Computed values

DD-PBE0 on HSE06 geometries predicts that the Sc–Ta complex (Sc_Zr–Ta_Zr) in monoclinic ZrO2 (space group P21/c) (spin-1/2 center with charge +1 and roughly C1 symmetry) has a net spin on all the O atoms of 1.04 electrons, a net spin on all the Sc atoms of -0.01 electrons, a net spin on all the Ta atoms of 0.00 electrons and a net spin on all the Zr atoms of -0.03 electrons.